DFT results

compound & functional & remark & Allen-Feldman thermal conductivity at 300 K [W/(m K)] & thermal diffusivity at 300 K [mm²/s] \\
\hline
amorphous Al40Hf38La22 oxide & r2SCAN+rVV10 & a learned potential made the glass; this method failed its lab check; its conductivities tend to be low & 0.801 & 0.335 \\
amorphous Hf–Al–O (19.5 at.% Hf, 16.6 at.% Al and 63.9 at.% O) & r2SCAN+rVV10 & a learned potential made the glass; this method failed its lab check; its conductivities tend to be low & 0.845 & 0.339 \\
amorphous Al–Zr–Ti–O (29 at.% Al, 7.3 at.% Zr, 1.9 at.% Ti and 61.8 at.% O) & r2SCAN+rVV10 & a learned potential made the glass; this method failed its lab check; its conductivities tend to be low & 1.29 & 0.519 \\
amorphous Sn–Zn–Al–Ga–O (15.7 at.% Sn, 11.4 at.% Zn, 7 at.% Al, 5.1 at.% Ga and 60.9 at.% O) & r2SCAN+rVV10 & a learned potential made the glass; this method failed its lab check; its conductivities tend to be low & 0.813 & 0.318 \\